DFT results

Compound & System & Functional & Remark & log10 of the reactive sticking coefficient at 300 °C, neglecting site blocking by the layer \\
\hline
the reaction SiH(CH3)3* → SiH(CH3)2* + CH3* on Ru(0001) precovered with 3.1 Me-amd per nm² & 1.59 nm² cell, Me-amd: N,N'-dimethylacetamidinate & harmonic transition-state theory on RPBE//rev-vdW-DF2 & the barrier may be too high, as the path starts above the reactants' lowest state; the barrier may be too low, as DFT didn't follow the whole path; may be too fast, as any rise to the separated fragments isn't counted & -36.5 \\
CH$_3$CH(CH$_3$)OH* dissociation to CH$_3$CH(CH$_2$)OH* + H* on I/Mo(110) with 5.3 I atoms/nm² & in-plane cell area 1.12 nm² & harmonic transition-state theory on RPBE//rev-vdW-DF2 & the barrier may be too high, as the path starts above the reactants' lowest state; may be too fast, as any rise to the separated fragments isn't counted & -21.0 \\
dissociation of adsorbed HCOOH into adsorbed HCOO and H on Ir(111) with 1.9 preadsorbed Cp ligands per nm² & in-plane cell area 1.61 nm² & harmonic transition-state theory on RPBE//rev-vdW-DF2 & the layer has a lower arrangement that the search missed; any barrier to entering the layer is left out & -6.8 \\
the reaction O2* → 2 O* on Rh(211) precovered with 1.7 (MeCp) per nm² & 1.78 nm² cell & harmonic transition-state theory on RPBE//rev-vdW-DF2 & the layer has a lower arrangement that the search missed; counts from the reactant's rearranged layer; the top may be too high, as its layer is in a higher form than the reactant's; any barrier to entering the layer is left out & 0.0 \\